Calculated properties

| Compound | Symmetry | System | Functional | Defect formation energy [eV] |
|---|---|---|---|---|
| TaSn$_3$S$_7$Se | P3m1 | neutral antisite Se on the S sublattice (Se$_\text{S}$) (site 7 of 7), 36-atom cell, from the pure elements | r2SCAN+D3(BJ) | 0.32 |